Computed values

crystal  space group  theory  avg. NN distance at the Pb site (6 neighbors) [Å]
monoclinic Pb₂NaYS₄  P2/m  HSE06  2.978
monoclinic Nb₂Pb₂O₇  C2/m  HSE06  2.527